{"formula": "Pd₂Fe₂CoPtNi₂", "sg": "Pmmm", "case": "SL with (m, n) = (1, 1)", "xc": "revPBE", "net magnetic moment [μB per atom]": 1.29}
{"formula": "Co₃SiGe", "sg": "P3m1", "case": "SL with (m, n) = (2, 2)", "xc": "PBE", "net magnetic moment [μB per atom]": 0.32}
{"formula": "vanadium(IV) telluride", "case": "ultrathin sheet, untwisted bilayer, Te facing a hollow of the other layer", "xc": "WC", "net magnetic moment [μB per atom]": 0.31}
{"formula": "In₂MnNi", "sg": "P4/mmm", "xc": "LDA", "net magnetic moment [μB per atom]": 0.83}
{"formula": "TiGaAl2Sb2As2", "sg": "Pmm2", "case": "4 + 4 superlattice", "xc": "rVV10", "net magnetic moment [μB per atom]": 0.12}
{"formula": "AlInMnNi", "sg": "P4mm", "case": "SL with (m, n) = (1, 1)", "xc": "PBE+D2", "net magnetic moment [μB per atom]": 0.68}
{"formula": "TiGaAl₂As₄", "sg": "P-4m2", "xc": "PBE", "net magnetic moment [μB per atom]": 0.12}
{"formula": "rutile vanadium(IV) oxide", "xc": "SCAN", "net magnetic moment [μB per atom]": 0.33}
{"formula": "CoRhNi2Cu2", "sg": "Pmm2", "case": "2 + 2 superlattice", "xc": "LDA", "net magnetic moment [μB per atom]": 0.52}
{"formula": "ZrCrCN", "sg": "P3m1", "xc": "PW91", "net magnetic moment [μB per atom]": 0.40}
{"formula": "MoVS₂Se₂", "sg": "P3m1", "xc": "LAK", "net magnetic moment [μB per atom]": 0.16}
{"formula": "Fe6NiPt", "sg": "P4/mmm", "case": "1 + 1 superlattice", "xc": "PBEsol", "net magnetic moment [μB per atom]": 2.12}